Formula; Space group; Functional; B0 [GPa]
RbY2F7; Cmmm; DFT-r2SCAN; 61
YB8; R-3m; DFT-r2SCAN; 215